Simulation summary

Ca2GaPd3 (R-3m, No. 166)
functional: HSE06
bulk elastic modulus: 87 GPa

N4TaZr4 (I4/m, No. 87)
functional: LAK
density of electronic states g(E) within roughly 0.2 eV on either side of the Fermi level: 0.273 states/eV per atom

Ge3N4O2Si (P1, No. 1)
functional: SevenNet-0 (machine-learned potential)
volume: 13.7 Å^3/atom

Co3FeMn4 (P4/mmm, No. 123)
functional: PET-OMat-S (machine-learned potential)
bulk elastic modulus: 169 GPa

Al2As2In3Sb3 (R3m, No. 160)
functional: PBEsol
volume: 29.8 Å^3/atom

O8V2Zn3 (C2/m, No. 12)
functional: r2SCAN
volume: 12.1 Å^3/atom

Zr2Ti3Ge4 (P21/c), +2.4% biaxial strain in the (001) plane
functional: OFR2
density of electronic states g(E) within roughly 0.4 eV on either side of the Fermi level: 0.627 states/eV per atom

S3Se5TaW3 (P3m1, No. 156)
functional: r2SCAN+D3(BJ)
calculated electronic band gap: 0.00 eV

AlBNP (C2/m, No. 12), at 10 GPa
functional: LDA
conduction-band effective mass: 0.40 m_e

MoNi3 (Pmmn, No. 59)
functional: r2SCAN
remark: doubtful: it includes the strain energy of another functional's geometry
ΔH_f: -0.06 eV atom⁻¹

Si4AsN3O2 (Cc), P1 order with 31% unlike pairs
functional: PBEsol
ε(0): 8.0

Ni2MnSb (Pm-3m), -2.4% biaxial strain in the (001) plane
functional: PBEsol
density of electronic states g(E) within roughly 0.4 eV on either side of the Fermi level: 0.595 states/eV per atom
spin polarization near E_F: -2.45 %
highest spin magnetic moment among all atomic sites: 3.510 μ_B
strain-induced change in total energy: 5.286 meV per atom
mean in-plane normal stress in the tension-positive convention: -2.721 GPa